First-principles data

compound; space group; method; mean atomic volume [Å³/atom]
Cs2LiScF6; Fm-3m; r²SCAN; 16.1
Zr2Br3Cl3; P-62m; r²SCAN+rVV10; 28.9